| Compound | Symmetry | System | Functional | Remark | Result |
|---|---|---|---|---|---|
| clean (110) surface of tungsten | - | reaction MoCp2H2 → MoH(C5H5)2* + H* (MoCp2H2 = bis(cyclopentadienyl)dihydridomolybdenum) at a full inhibitor layer of bis(dimethylamino)dimethylsilane (bound by SiMe2(NMe2)2 → SiC4H12N* + C2H6N*; 1.3 per nm²), less one molecule per cell,, 1.48 nm² periodic slab, gas held at 10 Pa | transition-state theory on rev-vdW-DF2//r2SCAN+rVV10 | not checked against measurements; with estimated vibrations | Arrhenius activation energy of the reaction from the adsorbed state (250 °C) 0.45 eV; log10 of the rate constant of the reaction from the adsorbed state in s⁻¹ (250 °C) 8.7; log10 of the reverse rate constant in s⁻¹ (250 °C) 10.2; log10 of the reaction probability per collision (250 °C) 0.0 |
| monoclinic Hf0.5Zr0.5O2, space group P21/c, with Y on 6.25% and Ta on 6.25% of cation sites | - | in-plane cell vectors of the polar phase's (001) plane scaled by -2% biaxial strain, own orientation of lowest energy, one special quasi-random Hf14Zr14Y2Ta2O64 cell | r2SCAN+rVV10 | not checked against measurements | mean static permittivity (at fixed strain) 18.0; static permittivity normal to the film (at fixed strain, with its long axis along the film's normal and its twofold axis in the film's plane) 15.4; mean optical permittivity 4.78; lowest principal static permittivity (at fixed strain) 15.0; middle principal static permittivity (at fixed strain) 19.1; highest principal static permittivity (at fixed strain) 19.9 |
| amorphous SiO2 with 4.1 OH/nm² | - | HfCl4 adsorbed on a full inhibitor layer of 1,3-dimethylimidazol-2-ylidene (bound by IMe + H* → C5H9N2*; 0.7 per nm²), lateral cell area: 1.45 nm² | r2SCAN+rVV10 | one patch of a glass that a learned potential made; the slab has a lower form | shortest distance from the molecule's Cl to the surface's H 2.05 Å; shortest distance from the molecule's Hf to the surface's O 2.01 Å; height of the precursor's Hf above the undisturbed layer's top heavy atom 0.1 Å; net Bader charge of the adsorbed molecule -0.12 e |
| gas-phase dissociative ionization e⁻ + Ta(CH2Ph)Cl4 → Ta(CH2Ph)Cl3⁺ + Cl + 2 e⁻ | - | - | r2SCAN-D4//ωB97X-D3(BJ) | not checked against measurements | thermochemical threshold energy at 0 K 10.09 eV |
| hafnium zirconate (HfZrO4) | Pc, no. 7 | Sr(Hf)-H(i) associate, polar orthorhombic phase, Hf and Zr in alternate (001) planes, charge -1, C1 symmetry, local vibrational mode: the 2nd highest of 2, a bend or wag of H across its bond to O | r2SCAN | - | harmonic wavenumber 961 cm-1; harmonic wavenumber (¹⁸O in place of ¹⁶O at an O 0.97 Å from the defect's H) 959 cm-1 |
| clean (111) surface of copper | - | HfCl4 adsorbed on a full inhibitor layer of hexafluoroacetylacetone (enol) (bound by Hhfac → C5HO2F6* + ½ H2; 2.7 per nm²), less one molecule per cell,, 1.48 nm² periodic slab, gas held at 10 Pa | transition-state theory on optB88-vdW//r2SCAN+rVV10 | not checked against measurements; with estimated vibrations | log10 of the equilibrium fractional coverage by the intact molecule, ignoring reactions (250 °C) -5.1 |
| amorphous InGaZnO4 | - | In atom (bonded to 5 O; 3.92 Å from the defect) at interstitial H (charge -1; as a hydroxyl; nearest metals Ga at 2.5 Å, Ga at 2.7 Å, In at 2.7 Å, Zn at 2.7 Å and Ga at 2.8 Å) | r2SCAN | such values missed their lab check, which had only other elements; a learned potential made the glass; it may ionize in a larger cell; metals trap two of the electrons, and in HSE06 such forms are almost never as stable as charge +1; includes a lasting rearrangement of the glass; the sign means little, as η is near 1 | quadrupole coupling C_Q of ¹¹⁵In -55 MHz; field-gradient asymmetry η 0.98 |
| AlN (amorphous) | - | reaction Al-N + H2O → Al-OH + H-N of one molecule with one Al-N bond, for a single typical 1.83 Å bond, target Al 4-fold coordinated by N, leaving N 4-fold by Al at 104°, 108° and 114° to the bond | r2SCAN+rVV10 | a learned potential made the glass; other bonds change too; the molecule falls apart with no barrier; the attacked bond doesn't fully break | zero-point correction to the reaction energy (from the free gas and the empty glass) 0.15 eV |
| zirconium boride (ZrB2) | P6/mmm, no. 191 | diffusion of interstitial Ni | HSE06 on r2SCAN geometries | not checked against measurements; a hybrid on so coarse a k-mesh is unreliable in a metal | migration barrier (within the (001) plane) 1.64 eV |
| layer of N adatoms on the Si-terminated (10-11) surface of hexagonal MoSi2 | - | simulation cell of 1.07 nm² in the surface plane | rev-vdW-DF2 | - | work function (0.9 per nm²) 5.14 eV; mean Bader charge per adsorbate (0.9 per nm²) -1.91 e |
| atomic O adsorbed on Si-terminated C49-TiSi2(021) (axes a < c < b) | - | - | rev-vdW-DF2 | - | net Bader charge on the adsorbate -1.43 e; work function change on adsorption (one adsorbate per 1.36 nm²) 0.03 eV; highest harmonic wavenumber of the adsorbate 593 cm-1 |
| AlH3 adsorbed on the Al/Rh-terminated RhAl(110) surface | - | - | optB88-vdW//rev-vdW-DF2 | the same calculation in rev-vdW-DF2 missed its lab check on binding energies | harmonic free energy of adsorption at 10 Pa (200 °C) -1.89 eV; harmonic free energy of adsorption at 10 Pa (300 °C) -1.67 eV; harmonic free energy of adsorption at 10 Pa (400 °C) -1.45 eV |
| a-In–Ga–Zn–O with cation ratio In:Ga:Zn = 3:2:1 | - | H on metal at an O vacancy holding one H (charge -1; with two electrons trapped on metals) | LAK on r2SCAN geometries | such values missed their lab check, which had only other elements; a learned potential made the glass; most sites may ionize in a larger cell; some sites include a lasting rearrangement of the glass; most sites are probably less stable than at charge +1 | size of the quadrupole coupling C_Q of ²H (mean over 6 sites) 0.061 MHz; size of the quadrupole coupling C_Q of ²H (lowest of 6 sites) 0.024 MHz; size of the quadrupole coupling C_Q of ²H (highest of 6 sites) 0.089 MHz; scatter (1σ) of the size of the quadrupole coupling C_Q of ²H (over 6 sites) 0.021 MHz |
| rhombohedral barium metatitanate | - | Fe(Ba) defect | HSE06 | - | distance from the Fe atom to its nearest neighbour, O (charge +2) 1.80 Å; displacement of the Fe atom from the lattice site (charge +2) 1.37 Å; distance from the Fe atom to its nearest neighbour, O (charge +1) 1.85 Å; displacement of the Fe atom from the lattice site (charge +1) 1.44 Å; distance from the Fe atom to its nearest neighbour, O (charge 0) 2.05 Å; displacement of the Fe atom from the lattice site (charge 0) 1.12 Å |
| the reaction OSiO* → SiO* + O* on Mo(110) | - | - | optB88-vdW//rev-vdW-DF2 | not checked against measurements | reaction energy (each species adsorbed separately) -0.51 eV |
| transfer of one hydrogen atom from CH3OH* to the surface, leaving CH3O*, on Ru(0001) initially covered with 1.3 EtCp groups/nm² | - | simulation cell of 1.59 nm² in the surface plane | harmonic transition-state theory on optB88-vdW//rev-vdW-DF2 | the same calculation in rev-vdW-DF2 missed its lab check on clean surfaces' barriers | log10 of the forward rate constant in s⁻¹ (200 °C) 8.4; log10 of the forward rate constant in s⁻¹ (300 °C) 9.1; log10 of the forward rate constant in s⁻¹ (400 °C) 9.6; log10 of the backward rate constant in s⁻¹ (300 °C, per site at unit coverages) 3.7 |